Computed values

Crystal; Symmetry; System; Theory; Remark; Result
rutile TiO2; P42/mnm; Tc on Ti's site, charge -1, spin 1, about D2h symmetry, nucleus: Ti with 6 O at 1.86 to 2.05 Å, 2.84 Å from the atom with the most spin, mean of 2 alike; DD-PBE0 on HSE06 geometries; "hardly checked against measurements for such a metal; much of the isotropic part may be the PAW potential's error; the orbital term is left out, and may be large"; isotropic ⁴⁷Ti hyperfine coupling a -1.10 MHz
baddeleyite-type hafnium oxide; -; Ba–Ti complex (Ba_Hf–Ti_Hf), charge -3, spin 1/2, about C1 symmetry, nucleus: Ti with 6 O at 1.83 to 2.24 Å, part of the defect and with the most spin; HSE06; "transition-metal guests' couplings missed their lab check; much of the isotropic part may be the PAW potential's error; the orbital term is left out, and may be large"; isotropic ⁴⁷Ti hyperfine coupling a 49.5 MHz
antiferrodistortive strontium titanate; -; Ag incorporated on the Ti sublattice (Ag_Ti), charge -1, spin 1, about C1 symmetry, nucleus: Ti with 6 O at 1.88 to 2.04 Å, 3.94 Å from the atom with the most spin; PBEsol on HSE06 geometries; "hardly checked against measurements for such a metal; some of the distortion may be the host's own"; "isotropic ⁴⁷Ti hyperfine coupling a -4.64 MHz; axial ⁴⁷Ti hyperfine coupling b (A∥ = a + 2b) -1.25 MHz"